Calculated properties

WC gives Pb5Au2O8 [I4/mmm] an average volume per atom of 15.7 A^3/atom.